## O3-NaTiO2
DFT-r2SCAN results
shear modulus: 84 GPa
Young's modulus: 209 GPa

## CuGePS [Pca2_1, #29]
r2SCAN+rVV10 results
shear modulus: 47 GPa
Young's modulus: 119 GPa